Calculated properties

| compound | theory | remark | shortest Al-Mo distance (adsorbate Al, surface Mo) [angstrom] | shortest C-Mo distance (adsorbate C, surface Mo) [angstrom] | shortest N-Mo distance (adsorbate N, surface Mo) [angstrom] | maximum Al-C bond length within the adsorbate [angstrom] | d(Al–N) in the adsorbate [angstrom] | maximum C-N bond length within the adsorbate [angstrom] |
|---|---|---|---|---|---|---|---|---|
| Al(N(CH3)2)(CH3)2 adsorbed on Mo(110) | rev-vdW-DF2 | some starts fell apart, so it may be short-lived | 2.77 | 2.54 | 2.24 | 2.04 | 1.97 | 1.47 |